DFT results

Q: What does PBEsol give for Zn6WTeN8 (Pm)?
A: The mean W–neighbor distance (4 nearest neighbors) is 1.880 angstrom and the mean Te–neighbor distance (4 nearest neighbors) is 1.957 angstrom.

Q: What does PBE give for CdMgW2O8 (P2)?
A: The mean W–neighbor distance (4 nearest neighbors) is 1.862 angstrom.